- α-arsenic telluride: G₀W₀@HSE06 with spin-orbit coupling E_inv (G0W0, negative for inverted bands) 0.69 eV, energy margin of the topological classification (G0W0) 0.69 eV
- ZnInAsSe (R3m): G₀W₀@HSE06 with spin-orbit coupling E_inv (G0W0, negative for inverted bands) 1.26 eV
- Ge3Te4 (P-3m1): G₀W₀@HSE06 with spin-orbit coupling E_inv (G0W0, negative for inverted bands) 0.00 eV, energy margin of the topological classification (G0W0) 0.00 eV
- Mg2Ga2Te5 (P-3m1): G₀W₀@HSE06 with spin-orbit coupling E_inv (G0W0, negative for inverted bands) 0.90 eV, energy margin of the topological classification (G0W0) 0.90 eV
- K2PdAs2 (Cmcm): G₀W₀@HSE06 with spin-orbit coupling E_inv (G0W0, negative for inverted bands) 1.59 eV, energy margin of the topological classification (G0W0) 1.59 eV
- titanium triselenide (P21/m): G₀W₀@HSE06 with spin-orbit coupling E_inv (G0W0, negative for inverted bands) 1.18 eV, energy margin of the topological classification (G0W0) 1.18 eV
- IST (Immm): G₀W₀@HSE06 with spin-orbit coupling E_inv (G0W0, negative for inverted bands) 0.26 eV, energy margin of the topological classification (G0W0) 0.26 eV
- tellurantimony (antimony telluride): G₀W₀@HSE06 with spin-orbit coupling E_inv (G0W0, negative for inverted bands) 0.14 eV, energy margin of the topological classification (G0W0) 0.14 eV
- InAsTe3 (P21/m): G₀W₀@HSE06 with spin-orbit coupling E_inv (G0W0, negative for inverted bands) 0.59 eV, energy margin of the topological classification (G0W0) 0.59 eV